Simulation summary

Within ωB97X-D3(BJ), the transition state of the gas-phase reaction Mo((CH3)3CN)2(N(CH3)2)2 + SiH3OH → Mo((CH3)3CN)2(N(CH3)2)(OSiH3) + HN(CH3)2 (singlet path; second reactant: a molecular model of a lone silanol, in its smallest model; surface modeled: silica) is found to have a breaking Mo–N bond length of 2.11 Å, a Mayer bond order (MBO) of the Mo–N bond being broken of 0.70, a breaking H–O bond length of 1.16 Å, a Mayer bond order (MBO) of the H–O bond being broken of 0.56, a d(Mo–O) of the forming bond of 2.55 Å and a Mayer bond index for the forming Mo-O bond of 0.36.

the gas-phase protolysis MoH2Cp2 + (CH3)2NNH2 → MoH(CH3N(CH3)NH)Cp2 + H2 was studied in ωB97X-D3(BJ), where its interatomic distance R(Mo-N) of the newly created bond in the first product equals 2.09 Å, its first-product Mayer bond order for the newly created Mo–N bond equals 0.96, its net atomic charge of Mo in the first product by Hirshfeld partitioning equals 0.47 e, its length of the new H-H bond in the second product equals 0.76 Å and its H–H Mayer bond order (newly formed bond, second product) equals 1.00.

Within B3LYP-D4/C-PCM, the second intermediate in the aqueous cleavage of the Mo-N bond of MoO2(OH)-NHMoO2OH (a cluster model of the oxidised surface of a nitride of Mo) by HO2⁻ (keeping its O-O bond) (3 further explicit waters, etchant at 1 mol/L, a path on which the metal first binds the new group; at this point: with the bond whole and a new group other than water on the metal) is found to have an internuclear distance of the scissile Mo–N bond to the leaving group of 2.112 Å.